Computed values

With DFT-r2SCAN, we obtain for a neutral Al-site vacancy in ordered Ga0.5Al0.5Sb in P-4m2 (Al-rich conditions) a defect formation energy of 2.85 eV.